Calculated properties

PdCsCl3 (Ibam)
functional: r2SCAN+rVV10
bulk modulus: 17 GPa

Rh6TiMgB (F-43m), spin-paired calculation
functional: DFT-r2SCAN
bulk modulus: 226 GPa

ZrNiF6 (Fm-3m)
functional: DFT-PBE
bulk modulus: 82 GPa

Al2MgGeO6 (R3)
functional: DFT-r2SCAN
bulk modulus: 225 GPa